Calculated properties

Within RPBE//rev-vdW-DF2, side-chain bond scission in cyclo[C(C(CH2)(CH3))CHCHC(CH3)CHCH]* to form cyclo[C(C(CH)(CH3))CHCHC(CH3)CHCH]* and H* on Ru(0001) (remark: not checked against measurements) is found to have a ΔE_rxn (species adsorbed separately) of -0.19 eV. the elementary step CH2CH* + O* → C2H2* + OH* on Mo(111) was studied in rev-vdW-DF2 (remark: not checked against measurements), where its ΔE_rxn (species adsorbed separately) equals -0.20 eV. Within rev-vdW-DF2//r2SCAN+rVV10, the reaction O-GaMe2* + H → O-GaMe(CH2)* + H2 (hydrogen abstraction by a radical; following O-H* + GaMe3 → O-GaMe2* + CH4; the grafted Ga is bonded to one O and one OH of the surface) on α-cristobalite SiO2(101) surface with 4.9 single silanol groups/nm² (1.63 nm² cell) (remark: not checked against measurements) is found to have a reaction energy with reactants and products at infinite separation of -0.16 eV, a pre-desorption reaction energy E_rxn (vs. separated reactants) of -0.23 eV and a ΔE_des (gaseous product) of 0.07 eV.